Computed values

Crystal, Symmetry, Case, Method, Lowest optical phonon at the zone centre (negative if imaginary) [cm⁻¹]
Si2GeSn, P3m1, +3% biaxial strain in the (0001) plane, PET-OMAD-S (machine-learned potential), 63.30
TaNbN2, P-6m2, -, r2SCAN+D3(BJ)-ATM, 151.4
Hf2ZrTi2O10, R3m, -, PET-OMat-S (machine-learned potential), -139.9
trimolybdenum silicide, Fm-3m, -, DFT (PBE), 159.3